Q: What does RPBE ΔSCF on r2SCAN+rVV10 geometries give for a C atom (bonded to 3 H and N; one of 4 alike) of intact adsorbed W(NtBu)2(NMe2)2 on pristine Mo(110) (coverage 0.65 per nm²) (remark: its lab check passed, but had no case like this; partly dissociated, with a bond stretched by over 18%; at best metastable, as a reacted form is lower)?
A: The E_B(C 1s) (E_F = 0, calibrated to one experimental line) is 285.24 eV.

Task: estimate the HSE06 ΔSCF on r2SCAN+rVV10 geometries result for a C atom (in C5CrO5; bonded to O and Cr; C-O 1.14 Å, C-Cr 1.93 Å; one of 4 alike) of the adsorbed product of the step Cr(CO)6 → Cr(CO)5* + CO on hydroxylated monoclinic HfO2(-111) surface (2.3 terminal OH/nm², 2.3 bridging OH/nm²) (coverage 0.76 per nm²) (remark: its lab check passed, but had no case like this; the product may have lower forms; less sure, as electrons probably drifted into a level that the hole pulls down).
Answer: C 1s binding energy (referenced to the vacuum level of the adsorbate-free surface, calibrated to one measured line) 292.82 eV

Task: estimate the r2SCAN ΔSCF on r2SCAN+rVV10 geometries result for a C atom (in a molecule with no bond to the surface; bonded to 2 H, O and C; one of 3 alike) of intact adsorbed B(OEt)3 on α-cristobalite SiO2(101) with 4.9 Q³ silanols/nm² (coverage 0.61 per nm²) (remark: its lab check passed, but had no case like this).
Answer: C 1s binding energy (referenced to the vacuum level of the adsorbate-free surface, calibrated to one measured line) 292.45 eV

Task: estimate the HSE06 ΔSCF on r2SCAN+rVV10 geometries result for a C atom (in C3H8AlO2; bonded to H, O and 2 C) of the adsorbed product of the step O-AlMe(OiPr)* + H2O → O-Al(OH)(OiPr)* + CH4 (earlier: AlMe2(OiPr) monomer binds at O-H and loses Me as CH4) on amorphous Ta2O5 surface at a coverage of 4.7 OH per nm² (coverage 0.79 per nm²) (remark: its lab check passed, but had no case like this; one small patch, and a learned potential made the glass; the surface is metastable, as it has a lower form; the product may have lower forms).
Answer: C 1s binding energy (referenced to the vacuum level of the adsorbate-free surface, calibrated to one measured line) 290.82 eV